Simulation summary

According to transition-state theory on r2SCAN+rVV10, (cyclopentadienyl)tris(dimethylamido)hafnium adsorbed on a full inhibitor layer of (dimethylamino)trimethylsilane (bound by SiMe3(NMe2) + H* → SiC3H9* + C2H7N; 2.8 per nm²), less one molecule per cell, on amorphous SiO₂ with 4.1 OH/nm² (in-plane cell area 1.45 nm², pressure of the gas 10 Pa) (remark: not checked against measurements; one patch of a glass that a learned potential made; the slab has a lower form; with estimated vibrations) has a log10 of the equilibrium fractional coverage of the molecular (non-dissociated) precursor state at 250 °C, ignoring its reactions of -8.7.
At the HSE06 on r2SCAN+rVV10 geometries level, Pca2_1 ZrO₂:Ge with 3.12% Ge on the cation sublattice and 3.12% uncompensated O vacancies on the O sublattice (zero external stress, one special quasi-random Zr₃₁GeO₆₂ cell, domain-wall-free switching with interchange of the spacer and polar layers) (remark: not checked against measurements) shows a polarization switching barrier of 33.5 meV per formula unit.
According to rev-vdW-DF2, (CH₃)₃CN-precovered Mo(110) (1.7 (CH₃)₃CN per nm²) with adsorbed SiH₄ (surface cell area 1.75 nm²) (remark: an adsorbed state may be short-lived; it may split as it lands) has a total net Bader charge summed over the adsorbate atoms of -0.71 e, an adsorption-induced work function change of -0.02 eV and a highest adsorbate normal-mode frequency (harmonic approximation) of 2124 1/cm.
According to PBEsol on r2SCAN geometries, substitutional Mo on the Al site at a superlattice intrinsic stacking fault on the (111) plane in scandium trialuminide (Al₃Sc) in Pm3̄m, cubic (rigid-body shift (1/3)[1̄1̄2]) (remark: not checked against measurements) has an E_seg at the site nearest the fault plane, negative for binding of -0.226 eV.
At the r2SCAN level, a Ga atom (bonded to 4 O; to 5 O without the defect; 2.20 Å from the defect) at an O vacancy holding one H (charge +1; as H on metal; the missing O was bonded to 3 Ga; nearest metals Ga at 1.7 Å, Ga at 1.8 Å, Ga at 2.2 Å, Ga at 3.5 Å and Ga at 3.5 Å) in amorphous ternary oxide containing gallium and zinc in a mole ratio of 5 to 1 (remark: such values missed their lab check; a learned potential made the glass) shows a ⁷¹Ga quadrupolar coupling constant C_Q of 24.6 MHz and an electric field gradient asymmetry parameter of 0.63.
At the scalar-relativistic MP2 level, the helium–krypton neutral-atom pair in isolation (lowest-energy state found, with respect to the isolated atoms) (remark: the same calculation in r2SCAN missed its lab check on noble gases' repulsion below 80 eV; less sure, as one determinant describes the pair poorly) shows an interatomic potential energy U(r) at r = 0.9 Å of 34.98 eV.
According to ωB97X-D3(BJ), the gas-phase reaction HfI4 + Si(OH)2(OSiH3)2 → Hf(OSi(OH)(OSiH3)2)I3 + HI (second reactant: a molecular model of a geminal silanol; surface modeled: silica) (remark: the new group bends back onto the metal, which a surface may not allow) has an entropy of reaction at 298 K and 1 bar of -34.3 J/(mol K) and a ΣZPE(products) − ΣZPE(reactants) of -10.6 kJ mol⁻¹.
At the r2SCAN+rVV10 level, the etch step (*Si)2(*SiCl)SiCl + HCl(g) → (*Si)2SiCl2 + *SiHCl (HCl breaking the Si-Si dimer bond; doped with P; P in place of a subsurface Si, two bonds from the site) on Si(100)-(2×1), with one Cl on each dimer atom (1.18 nm² cell) (remark: a state is metallic, and so sensitive to the k-mesh; for very heavy doping, and the dopant's effect is uncertain by about 0.1 eV) shows a final-state length of the newly formed Si–Cl bond of 2.07 Å and a final-state length of the newly formed Si–H bond of 1.51 Å.
According to PBEsol, C at the asymmetric 31° grain boundary (-5 -3 4)/(-3 2 1) in θ-CuAl2 (lowest-energy solute arrangement identified, 5.44 per nm²) (remark: not checked against measurements; the solute changed the boundary's structure; a lower structure may exist) has a mean segregation energy E_seg per solute atom referenced to the lowest-energy site in bulk CuAl₂ (negative = favorable) of -0.63 eV.
At the HSE06-D3(BJ)//r2SCAN+rVV10 level, the etch step *MgBr + HBr(g) → *MgBr-Br + H (on 1 O) (HBr splitting its H-Br bond; once the site has reacted with 1 HBr) on (100) face of MgO with no preadsorbed species (1.41 nm² surface cell) (remark: not checked against measurements; other bonds change too; the product isn't quite the equation's) shows a reaction energy from separated reactants to product of -1.38 eV.
At the RPBE on rescaled r2SCAN geometries level, a free-standing 1.74 nm thick (110) film of Ag in Fm-3m (12 atomic layers, 300 K, current along [001]) (remark: not checked against measurements) shows a ballistic-limit G/W of 16.9 G₀/nm, a ballistic electrical conductance divided by cross-section area of 0.732 ×10¹⁵ S/m², a ratio of ballistic conductance per cross-sectional area to that of the bulk of 0.890 and a fraction of bulk conductivity at the same constant scattering time of 0.730.
At the LAK + Boltzmann transport with a constant mean free path level, CaRh2P2 in I4/mmm (r2SCAN structure) (remark: not checked against measurements) shows a Δρ⊥/ρ0 (orbital, averaged over three axes, Bλ = 100 T·nm) of 1.8 %, a Δρ⊥/ρ0 (orbital, averaged over three axes, Bλ = 1000 T·nm) of 59 %, an orbital contribution to the longitudinal magnetoresistance at Bλ = 100 T nm, averaged over x, y and z of 0.73 % and an orbital contribution to the longitudinal magnetoresistance at Bλ = 1000 T nm, averaged over x, y and z of 14 %.